Computed values

[RPA@r2SCAN] AlInPd2 in Fm-3m, no. 225: formation energy = -0.70 eV per atom
[DFT (LDA)] Zn3TeN4 in I-42m (remark: doubtful: it includes the strain energy of another functional's geometry): formation energy = 0.01 eV per atom